First-principles data

An O atom (bonded to 1 In and 2 Ga; 2.85 Å from the defect) at interstitial H (charge -1; as H on metal; nearest metals In at 1.8 Å, In at 2.0 Å, In at 2.1 Å, Ga at 3.2 Å and In at 3.5 Å) in amorphous InGaO_x (In/Ga = 2/1) was studied in HSE06 on r²SCAN geometries (remark: such values missed their lab check; a learned potential made the glass; usually not the lowest form at this charge), where its quadrupole coupling C_Q of ¹⁷O equals 5.09 MHz.